{"formula": "ZB GaAs", "case": "Cu–Sn defect pair (Cu_Ga–Sn_Ga), in its lowest form at each charge", "xc": "HSE06", "lowest principal value of the elastic dipole (positive if it expands the crystal) (charge -1, Fermi level at the valence band top) [eV]": 2.6, "middle principal value of the elastic dipole (positive if it expands the crystal) (charge -1, Fermi level at the valence band top) [eV]": 2.7, "highest principal value of the elastic dipole (positive if it expands the crystal) (charge -1, Fermi level at the valence band top) [eV]": 3.0}
{"formula": "Ge dangling bond (backed by three Si) with N in place of the Ge near the interface of SiO2 on relaxed Si0.75Ge0.25(001)", "case": "0.6 Å into the Si0.75Ge0.25 from interface 2", "xc": "HISS", "remark": "one site in one model; shallow levels aren't counted", "stable charge across the gap of Si0.75Ge0.25 [e]": 0.00}
{"formula": "amorphous GeSe", "case": "reaction Ge-Ge + H2 → Ge-H + H-Ge of one molecule with one Ge-Ge bond, at one 2.52 Å bond picked as typical, with the attacked Ge bonded to 4 Ge, and the leaving Ge to 2 Se and 2 Ge at angles of 85°, 114° and 120° to the bond", "xc": "r²SCAN on r²SCAN+rVV10 geometries", "remark": "the same calculation in r2SCAN+rVV10 missed its lab check on reaction energies; a learned potential made the glass; other bonds change too", "reaction energy (from the free gas and the empty glass, negative if favourable) [eV]": 0.96}
{"formula": "bare NiSi(010), in the setting Pnma, whose b is the shortest axis", "case": "surface Ni atom (bonded to 4 Si, and to F of the adsorbate; 0.1 Å above the adsorbate-free surface's top heavy atom) beside intact adsorbed SF4, coverage 0.89 per nm²", "xc": "r²SCAN ΔSCF on r²SCAN+rVV10 geometries", "remark": "its lab check passed, but had no case like this; the thin slab distorts; the surface is metastable, as it has a lower form; its calibration, in a metal, may not carry over; at best metastable, as a reacted form is lower", "core-level Ni 2p3/2 binding energy (from the Fermi level, calibrated to one measured line) [eV]": 852.81}